Calculated properties

With DFT-PBEsol, we obtain for ordered Sc$_{2}$Se$_{1.5}$Te$_{1.5}$ (C2) (+3.6% [010]/[001] shear strain) an energy relative to the unstrained cell of 2.720 meV/atom and a shear stress of 0.959 GPa.

Calculations on NbP (I4$_{1}$md) with DFT-PBE yield a volume of 16.1 Å³ per atom.